PW91 predicts that Au3Ga3Bi2 in Pmm2 (remark: doubtful: it includes the strain energy of another functional's geometry) has a formation energy of 0.0 eV per atom. PBE predicts that GeZn₂PSb in #99 has a volume of 23 Å³ per atom. PBEsol predicts that Y₂ScInN₄ in #160 (P = 4 GPa) has a change in volume of -2.088 %. MACE-MPA-0 (machine-learned potential) gives NbTaC₂ in #123 a shear modulus (Hill average) of 199.2 GPa, a Young's modulus (Hill average) of 504.9 GPa, an elastic constant C11 of 617.5 GPa, an elastic constant C12 of 288.1 GPa, an elastic constant C13 of 185.2 GPa and an elastic constant C33 of 707.5 GPa. PBE predicts that SnGeSiN₄ in #6 has an electron effective mass of 0.28 electron masses. MACE-MPA-0 (machine-learned potential) gives Hf₃NbC₄ in #166 an elastic constant C44 of 207.6 GPa, a Poisson's ratio (Hill average) of 0.224, a longitudinal speed of sound in a polycrystal of 6.966 km/s, a transverse speed of sound in a polycrystal of 4.156 km/s and an elastic Debye temperature of 594.2 K. r2SCAN predicts that TiMoAl₄ in #13 has a formation energy of -0.3 eV per atom. PET-OMat-S (machine-learned potential) predicts that SrCaHfZrO₆ in #216 has a volume of 14 Å³ per atom. PBE gives AgBaGaF₆ in #149 a density of 4.450 g/cm³, a mean distance to the nearest neighbour of 2.075 Å, a lattice constant a of 5.880 Å, a lattice constant c of 5.345 Å and a mean distance from the Ag site to its 6 nearest neighbours of 2.459 Å. PBEsol gives Au₅Cu₃Sn₈ in #10 a volume of 21 Å³ per atom. PBE0 gives Be₃MgO₄ in #121 a theoretical smallest direct gap of 8.457 eV. PBEsol predicts that Ce₂CdHgO₆ in #155 (remark: doubtful) has a hole mass (harmonic mean over directions) of 2.549 m_e.